alpha-lead tin fluoride (P4/nmm)
functional: LDA (VWN)
remark: doubtful: it includes the strain energy of another functional's geometry
energy relative to C2221 (form 1): -34.55 meV per atom